First-principles data

Compound  Symmetry  Case  Method  Remark  Result
a-InGaO (In:Ga = 2:1)  -  O atom (bonded to 2 In and 1 Ga; 3.09 Å from the defect) at interstitial H (charge -1; as H on metal; nearest metals In at 1.8 Å, In at 2.3 Å, Ga at 2.5 Å, In at 3.2 Å and Ga at 3.5 Å)  HSE06 on r2SCAN geometries  such values missed their lab check; a learned potential made the glass; usually not the lowest form at this charge  C_Q(¹⁷O) 5.10 MHz
β-Si₃N₄  -  Rh on the Si site (Rh_Si), charge 0, spin 1/2, about Cs symmetry, nucleus: N with 2 Si at 1.71 to 1.72 Å and 1 Rh at 1.84 Å, 1.84 Å from the atom with the most spin  r2SCAN on HSE06 geometries  -  ¹⁴N nuclear quadrupole coupling constant 0.77 MHz; net unpaired spin inside the atomic Voronoi polyhedron 0.082 electrons
O2 adsorbed on GaN(10-10), with one NH2 on each top Ga and one H on each top N  -  coverage 1.01 per nm², intact  HSE06-D3//r2SCAN+rVV10  not checked against measurements  E_ads (negative for stable adsorption) -0.10 eV
L1₂ Al₃Sc Σ11 (113)[1-10] symmetric tilt grain boundary with Mn replacing Al  -  GB solute coverage = 1.81 atoms nm⁻²  LDA + Landauer transport  the same calculation in r2SCAN missed its lab check on pure metals' clean boundaries; the functionals differ widely on the added resistance; what a magnetic solute adds depends strongly on the functional; may not be converged  spin-up resistance-area product 3.63 fΩ m²; specific resistance for spin-down electrons 3.57 fΩ m²
Al(CH₃)F* → Al(CH₃)* + F* on the Al-terminated Ni₂Al₃(10-11) surface  -  -  r2SCAN+rVV10//rev-vdW-DF2  the same calculation in rev-vdW-DF2 missed its lab check  activation barrier relative to the adsorbed reactant 0.52 eV
CoF₂(110) surface  -  reaction Co* + 2 F* + HCl(g) → Co vacancy + CoFCl(g) + HF(g) at a top Co atom (originally bonded to 5 F), 1.25 nm² surface cell  RPBE//r2SCAN+rVV10  r2SCAN+rVV10 missed its lab check on which materials etch; its electronic state is in doubt  overall energy of reaction per atom etched 1.49 eV
C  Fd-3m  substitutional Co dopant (Co_C), charge -1, spin 1, about C3v symmetry, nucleus: C with 4 C at 1.52 to 1.56 Å, 2.49 Å from the atom with the most spin, mean of 3 alike  HSE06  -  ¹³C isotropic hyperfine parameter a_iso -4.77 MHz; dipolar ¹³C hyperfine coupling constant T (A∥ = a_iso + 2T) 0.72 MHz; net unpaired spin inside the atomic Voronoi polyhedron -0.004 electrons; net s-electron spin within the atom's projector augmented-wave sphere -0.001 electrons; local p-channel spin population (PAW-sphere projection) -0.006 electrons
Ge (Fd-3m) doped with 1.56 at.% substitutional Ti (6.8×10²⁰ cm⁻³)  -  periodically doped with neutral impurities, r2SCAN cell parameters from before doping, excluding SOC, CB edge read at the L point  r2SCAN  not checked against measurements  energy shift of the top of the valence band on doping, with the cores of the host atoms lined up -0.164 eV; VBM spectral weight 84 %; Ti character of the VBM 9.8 %; shift of the conduction band minimum on doping, referenced to the host atomic cores 0.071 eV; spectral weight retained by the conduction band edge 86 %; Ti share of the CB edge 0.3 %
α-cristobalite SiO2(101) with 4.9 single silanols per nm²  -  reaction O-Ti(OEt)3* + H2O → O-Ti(OH)(OEt)2* + EtOH (co-reactant's ligand exchange; following O-H* + Ti(OEt)4 → O-Ti(OEt)3* + EtOH; the grafted Ti is bonded to one O of the surface), 1.63 nm² cell  r2SCAN+rVV10  -  imaginary wavenumber of the transition state (lower limit) 317 1/cm
gas-phase ligand exchange Co(Me-amd)2 + Al(CH3)3 → Co(Me-amd)(CH3) + Al(Me-amd)(CH3)2  -  Me-amd: N,N'-dimethylacetamidinate  transition-state theory with Eckart tunneling on r2SCAN-D4//ωB97X-D3(BJ)  not checked against measurements; in ωB97M-V at 300 °C it's limited by collisions, so only an upper bound; overstated, as the saddle lies below the reactants  log10 rate constant (cm3 molecule-1 s-1, 100 °C, high-P limit) -9.5; log10 rate constant (cm3 molecule-1 s-1, 200 °C, high-P limit) -9.5; log10 rate constant (cm3 molecule-1 s-1, 300 °C, high-P limit) -9.5; log10 rate constant (cm3 molecule-1 s-1, 400 °C, high-P limit) -9.8
(CH₃)₃CNH₂* → CH₃C(CH₂)(CH₃)NH₂* + H* on Ru(0001) already carrying 9.8 × 10¹⁴ O adatoms/cm²  -  surface cell area 1.02 nm²  harmonic transition-state theory on r2SCAN+rVV10//rev-vdW-DF2  the same calculation in rev-vdW-DF2 missed its lab check on clean surfaces' barriers; any barrier to entering the layer is left out; may be too fast, as any rise to the separated fragments isn't counted  log10 γ (reaction probability per gas-phase collision with the surface, no blocking by the layer, 300 °C) 0.0
clean NiAl(110) surface with an adsorbed Mn_2 cluster  -  most stable isomer lying flat on the surface  r2SCAN+rVV10  -  shortest Mn-Mn bond length in the cluster 3.08 Å; nearest-neighbor distance to a surface Ni atom 2.39 Å; sum of the Bader charges of the cluster atoms 0.80 e; net spin magnetization of the cluster by Hirshfeld partitioning 9.4 Bohr magnetons; metal–support adhesion energy of the whole cluster, with the free cluster held in its adsorbed shape (positive if bound) 5.56 eV
a-GaZnO (Ga:Zn = 5:1)  -  nearest metal to an H on metal at an O vacancy holding one H (charge -1; with two electrons trapped on metals)  LAK ΔSCF on r2SCAN geometries  not checked against measurements; a learned potential made the glass; without the cell's charged background, about 0.2 eV higher per unit of positive charge  mean shift in Zn 2p core-electron binding energy (ΔCEBE) across 4 sites where the atom is zinc, measured from that element's average in the defect-free film 0.08 eV; minimum Zn 2p core-level shift (CLS) across 4 Zn sites, referenced to the mean Zn binding energy in the defect-free film -0.26 eV; ΔBE(Zn 2p) relative to the Zn mean in the defect-free film (max of 4 Zn sites) 0.23 eV
amorphous multicomponent oxide with In, Ga and Zn cations in a mole ratio of 2:1:3  -  O atom (bonded to 2 In and 1 Zn; 3.33 Å from the defect) at interstitial H (charge -1; as a hydroxyl; nearest metals In at 2.5 Å, In at 2.5 Å, Zn at 2.9 Å, In at 2.9 Å and Zn at 3.0 Å)  LAK on r2SCAN geometries  such values missed their lab check; a learned potential made the glass; metals trap two of the electrons, and in HSE06 such forms are almost never as stable as charge +1; includes a lasting rearrangement of the glass  C_Q(¹⁷O) 4.17 MHz
encounter complex in the gas-phase protolytic reaction of HfI₄ with H₂O₂ yielding Hf(OOH)I₃ and HI  -  spin-zero state  PW6B95-D3(BJ)//ωB97X-D3(BJ)  not checked against measurements  ΔH_298 with respect to the isolated reactants -54.7 kJ mol⁻¹
bare (-111) surface of monoclinic ZrO₂  -  surface O atom (bonded to 2 Zr, and to Al of the adsorbate; level with the adsorbate-free surface's top heavy atom) beside intact adsorbed AlMe2Cl, at a coverage of 0.75/nm²  r2SCAN on r2SCAN+rVV10 geometries  -  ground-state QTAIM charge of O -1.45 e; final-state partial charge on O from Bader analysis, including the charge of the core hole -0.87 e
gas-phase dissociation Ti(C5Me5)H3⁻ → TiH3⁻ + C5Me5  -  -  ωB97M-V//ωB97X-D3(BJ)  not checked against measurements  E_diss at 0 K 3.68 eV
ZrS₂/CuInP₂Se₆ heterostructure (monolayer on polar monolayer)  -  √3×√3/1×1 supercell, twist angle 30°, polar layer strained to match, its polarization pointing away from ZrS₂, which is on its Cu-free side  rev-vdW-DF2  not checked against measurements  valence band edge referenced to the upper vacuum level -5.902 eV; conduction band minimum relative to the top vacuum level -5.506 eV
ScAl  Pm-3m  Bi diffusion by exchange with a vacancy, from Bi_Sc plus V_Sc, ground-state pair has Bi moved to the Al sublattice, rich-limit chemical potentials from the elements or vanishing vacancy formation energy, competing compounds neglected  r2SCAN  this method missed its lab check; the whole cell distorts, so it may depend on the cell's size; may not be converged with the cell's size; an upper bound; diffusion in real samples may be far faster  diffusion activation energy at the equilibrium vacancy concentration under Sc-rich conditions 2.10 eV; diffusion activation energy at the equilibrium vacancy concentration under Al-rich conditions 1.11 eV
zinc-blende ZnSe  F-43m  Cl–Li defect pair (Cl_Se–Li_Zn), charge 0, atom: Cl with 1 Li at 2.46 Å and 3 Zn at 2.57 to 2.58 Å, part of the defect  PBEsol ΔSCF on r2SCAN geometries  such values missed their lab check, which had only other elements  ΔEB(Cl 2p) relative to Cl_Se (q = +1) -0.24 eV
wurtzite ZnO  P6₃mc  Mn on the Zn site (Mn_Zn), charge q = 0, 2S = 5, n_def = 1×10²⁰ cm⁻³  PBEsol (partly with r2SCAN force constants) + T-matrix and Boltzmann transport  the same calculation in r2SCAN missed its lab check; leaves out scattering by the defect's spin or reorientation  average inverse relaxation time for phonon-defect scattering at 1.5 THz (force-constant change ΔK only) 0.92 ns⁻¹; average inverse relaxation time for phonon-defect scattering at 2 THz (force-constant change ΔK only) 4.7 ns⁻¹; average inverse relaxation time for phonon-defect scattering at 3 THz (force-constant change ΔK only) 24 ns⁻¹; average inverse relaxation time for phonon-defect scattering at 4 THz (force-constant change ΔK only) 19 ns⁻¹
the reaction Mo((CH3)3CN)2(N(CH3)2)2* → Mo((CH3)3CN)2(CH3NCH2)(N(CH3)2)* + H* on Mo(110) precovered with 5.7 CH3 per nm²  -  1.75 nm² cell  harmonic transition-state theory on r2SCAN+rVV10//rev-vdW-DF2  the same calculation in rev-vdW-DF2 missed its lab check on clean surfaces' barriers; getting through the layer probably has a higher barrier; may be too fast, as any rise to the separated fragments isn't counted  log10 of the rate constant of the forward reaction in s⁻¹ at 200 °C 0.7; log10 of the rate constant of the forward reaction in s⁻¹ at 300 °C 1.6; log10 of the rate constant of the forward reaction in s⁻¹ at 400 °C 2.2; log10 γ (reaction probability per gas-phase collision with the surface, no blocking by the layer, 300 °C) -9.2
WNi₄  I4/m  -  RPBE  not checked against measurements  ballistic conductance per unit area across the (001) plane 0.724 ×10¹⁵ S/m²; ballistic conductance per unit area across the (100) plane 0.535 ×10¹⁵ S/m²; ballistic conductance per unit area across the (110) plane 0.537 ×10¹⁵ S/m²; ballistic conductance per unit area across the (101) plane 0.677 ×10¹⁵ S/m²; ballistic conductance per unit area across the (111) plane 0.654 ×10¹⁵ S/m²; ballistic conductance per area, mean over all planes 0.602 ×10¹⁵ S/m²
the reaction CH2CHCHCH* → CH2CHCCH* + H* on Rh(100)  -  -  harmonic transition-state theory on optB88-vdW//rev-vdW-DF2  the same calculation in rev-vdW-DF2 missed its lab check on barriers  log10 of the rate constant of the forward reaction in s⁻¹ at 200 °C 10.4; log10 of the rate constant of the forward reaction in s⁻¹ at 300 °C 10.9; log10 of the rate constant of the forward reaction in s⁻¹ at 400 °C 11.2; log10 of the backward rate constant in site⁻¹ s⁻¹ at 300 °C and unit coverages 7.1
CoH(PF₃)₄(ads) → CoH(PF₃)₃(ads) + PF₃(ads) on the Si-terminated (111) surface of CoSi₂ at a CH₃ precoverage of 4.0 nm⁻²  -  surface cell area 1.49 nm²  r2SCAN+rVV10//rev-vdW-DF2  the same calculation in rev-vdW-DF2 missed its lab check on clean surfaces' barriers; the barrier may be too high, as the path starts above the reactants' lowest state; the layer rearranges into a higher form than its reference, and a lower one may exist  activation barrier relative to the adsorbed reactant 2.19 eV; transition-state level on the energy profile, with the gas-phase reactant as zero 1.75 eV; transition-state energy relative to that on the clean surface, both referenced to the gas phase 0.46 eV
Sb₂Te₃  R-3m  tetradymite structure, uniaxial tensile stress along [10-10]  r2SCAN+rVV10  on a k-mesh that may miss the band edges  calculated band-gap energy at 0% tensile elongation 0.28 eV; calculated band-gap energy at 1% tensile elongation 0.23 eV; calculated band-gap energy at 2.5% tensile elongation 0.12 eV; calculated band-gap energy at 5% tensile elongation 0.01 eV
rhombohedral InSe  -  C interstitial (Cᵢ)  r2SCAN+rVV10 with HSE06 band edges  a lower state may be missing  q_min (lowest stable charge state) -1 e
cubic Y₂O₃  -  N on the O site (N_O), N↑ − N↓ equivalent to 2 μB at q = +3 and 1 μB at q = +2  HSE06  it has rearranged away from the named sites; one charge is never the lowest (negative U); the host also self-traps holes; such energies were too low in their lab check  vertical excitation energy from the VBM to the defect level, initial charge state +3 2.52 eV
gas-phase protolysis SiH(N(CH3)2)3 + HCOOH → Si(N(CH3)2)3(OCHO) + H2  -  -  transition-state theory with Eckart tunneling on ωB97M-V//ωB97X-D3(BJ)  this method missed its lab check on rates  log₁₀ reaction probability per collision (100 °C, high-pressure limit) -21.7; log₁₀ reaction probability per collision (200 °C, high-pressure limit) -18.4; log₁₀ reaction probability per collision (300 °C, high-pressure limit) -16.3; log₁₀ reaction probability per collision (400 °C, high-pressure limit) -14.8
amorphous HfO₂ bearing 6.7 surface OH per nm²  -  recoil ejection of O from the surface, PKA: O with 3 O–Hf bonds to the surface, depth from topmost atom: 3.17 Å, direction: outward normal, cell: 1.19 nm², temperature: 0 K  r2SCAN+rVV10 on r2SCAN geometries  not checked against measurements; a learned potential made the glass  vertical dissociation energy for removing a neutral oxygen atom at fixed geometry 9.89 eV
amorphous multicomponent oxide with In, Ga and Zn cations in a mole ratio of 2:3:1  -  O atom (bonded to 2 In and 1 Ga; 2.78 Å from the defect) at an O vacancy holding two H (charge +2; as one H on metal and a hydroxyl; the missing O was bonded to 1 In, 2 Ga and 1 Zn; nearest metals Ga at 1.8 Å, Ga at 2.3 Å, In at 2.4 Å, Zn at 2.8 Å and Ga at 3.4 Å)  HSE06 on r2SCAN geometries  such values missed their lab check; a learned potential made the glass  C_Q(¹⁷O) 5.09 MHz
amorphous multicomponent oxide with In, Ga and Zn cations in a mole ratio of 2:2:1  -  O atom (neighbours Ga at 1.85 Å (which has 4 O), Ga at 1.91 Å (5 O), In at 2.27 Å (6 O)), defect-free, melt-quenched sample 5, broadened by 1 eV, energy scale aligned to the experimental peak of ZnO  r2SCAN with a full core hole  such values missed their lab check; a learned potential made the glass  O K-edge XANES onset energy at σ = 0.25 Mb 532.53 eV; O K-edge XAS centroid (528–548 eV) 538.42 eV; X-ray absorption peak energy Ep (O K edge, 1st of 4 peaks) 534.4 eV; O K-edge absorption peak energy (2nd of 4 peaks) 536.4 eV; energy of the 3rd of 4 absorption maxima at the oxygen K edge 540.5 eV; O K-edge XAS peak position (4th of 4 peaks) 543.6 eV